Computed values

crystal, system, theory, remark, E_rel with respect to C_ads [eV]
subsurface interstitial C under the Ni-terminated δ-Ni2Si(100) surface, "axes b < a < c, 1.9 C atoms/nm², most stable site up to 2.15 Å deep", RPBE on rescaled rev-vdW-DF2 geometries, the same calculation in rev-vdW-DF2 missed its lab check on pure metals, 0.54